Calculated properties

## tetragonal HoAu$_{2}$ [I4/mmm, no. 139], (001) face, film 4.5 angstroms in thickness
HSE06 results
calculated band gap: 0.0 eV